[mBEEF] AgBiO2 (P2_1/m, #11): enthalpy of formation = -0.88 eV atom⁻¹
[HISS] TlInZnSiTe4 (I222, #23), uniaxial strain ε = +1.5% along [100]: calculated minimum direct band gap = 0.719 eV, total energy per atom referenced to zero strain = 1.264 meV atom⁻¹, σ_uniaxial (tensile > 0) = 0.876 GPa
[r2SCAN] BeMgSn2P4 (I-42m): enthalpy of formation = -0.34 eV atom⁻¹
[PBEsol] Li2CdSiSe4 (I-4), -2.4% uniaxial strain along [100], other dimensions held: calculated energy band gap = 2.46 eV
[r2SCAN] AgSn2Te3 (Immm, #71), uniaxial strain ε = +1% along [010]: V/N = 29.4 Å³/atom
[PBEsol] CuIn3Sb2Te2 (P-4m2, #115): c44 = 26.65 GPa, Voigt-Reuss-Hill Poisson ratio ν_VRH = 0.311, polycrystalline longitudinal elastic wave velocity vl = 3.522 km s⁻¹, shear sound speed (polycrystalline) = 1.845 km s⁻¹, θD from the mean sound velocity = 193.3 K
[HSEsol] In4AlPAs4 (Imm2), +2% uniaxial strain along [100]: V/N = 26.2 Å³/atom
[LDA] AlB2-type ZrB2, (10-10) plane strained biaxially by +1%, remaining dimensions unchanged: DOS near EF (about ±0.2 eV) = 0.102 states/eV per atom, total energy per atom referenced to zero strain = 4.148 meV atom⁻¹, mean biaxial stress (tension positive) = 6.559 GPa
[r2SCAN] Mg2STe (I-42d): calculated minimum direct band gap = 3.117 eV
[AM05] TaMo5 (Cmmm, #65), +1% equibiaxial strain in (001): DOS near EF (about ±0.2 eV) = 0.511 states/eV per atom
[PET-OMat-S+D3(BJ) (machine-learned potential)] Cu2MnSiSe4 (I-42m, #121): shear modulus (VRH average) = 24.75 GPa, Hill Young's modulus EH = 66.62 GPa, c11 = 94.69 GPa, c12 = 68.12 GPa, c13 = 58.99 GPa, c33 = 89.61 GPa
[PBEsol] Cu2SnGaP4 (I-4, #82), constrained to the Cu2SnSiP4 lattice: DOS near EF (about ±0.2 eV) = 0.460 states/eV per atom
[SevenNet-l3i5 (machine-learned potential)] InAl4P5 (I-4): c44 = 52.02 GPa, Voigt-Reuss-Hill Poisson ratio ν_VRH = 0.281, Vickers hardness HV from an empirical formula = 5.826 GPa, polycrystalline longitudinal elastic wave velocity vl = 6.646 km s⁻¹, shear sound speed (polycrystalline) = 3.665 km s⁻¹, θD from the mean sound velocity = 435.1 K
[HSE06] Hf2VSi2Ge (Cmmm, #65), constrained to the Ti2VSi2Ge lattice: lowest zone-centre optic mode frequency (negative when imaginary) = 49.73 1/cm
[OFR2] SnGe3C2 (P3m1, #156), -1.6% equibiaxial strain in (0001): DOS near EF (about ±0.2 eV) = 0.152 states/eV per atom, total energy per atom referenced to zero strain = 6.330 meV atom⁻¹, mean biaxial stress (tension positive) = -3.609 GPa
[r2SCAN] PdRh2Zn (I-4m2): DOS near EF (about ±0.2 eV) = 0.986 states/eV per atom, average vF = 2.334 10⁵ m/s, c-axis Drude plasma frequency = 2.547 eV, mean ρ0 × λ over crystal directions = 12.53 10⁻¹⁶ Ω m², ρλ figure of merit for basal-plane transport = 10.28 10⁻¹⁶ Ω m²
[r2SCAN] Cs3RbLi2P2 (Pm, #6), uniaxial strain ε = -3% along [100]: total energy per atom referenced to zero strain = 0.769 meV atom⁻¹, σ_uniaxial (tensile > 0) = -0.244 GPa
[optB88-vdW] NbAu (P2_1/m, #11): DOS near EF (about ±0.2 eV) = 0.817 states/eV per atom, average vF = 5.062 10⁵ m/s
[PBEsol] Ag4CuSi (P4/mmm, #123): ρλ figure of merit for basal-plane transport = 10.16 10⁻¹⁶ Ω m², (ρλ)_c = 11.50 10⁻¹⁶ Ω m², Voigt-Reuss-Hill Poisson ratio ν_VRH = 0.436, polycrystalline longitudinal elastic wave velocity vl = 3.764 km s⁻¹, shear sound speed (polycrystalline) = 1.266 km s⁻¹, θD from the mean sound velocity = 165.3 K
[PBE0] K2HfCl2I4 (C2/m): calculated minimum direct band gap = 3.903 eV
[SevenNet-l3i5 (machine-learned potential)] TiAu2Cu (P4mm, #99): enthalpy of formation = -0.22 eV atom⁻¹
[r2SCAN+rVV10] Ti3TaSe6Te2 (P2/m, #10): ⟨dNN⟩ (Ti site, 6-fold coordination) = 2.582 Å
[OFR2] Pt2Mo-type VNi2 (Immm), +1.6% biaxial strain in the (010) plane: DOS near EF (about ±0.2 eV) = 0.875 states/eV per atom, average vF = 3.281 10⁵ m/s
[MGGAC] SbSeBr (P3m1, #156): calculated energy band gap = 1.34 eV [experiment: SbSeBr (Pnma): band gap 1.92 eV (single crystal, photoconductivity spectrum)]